First-principles data

- CaBaGeS4 (P2_1/m, #11), -2% axial strain in the [100] direction: evGW0@PBEsol calculated lowest direct bandgap 4.319 eV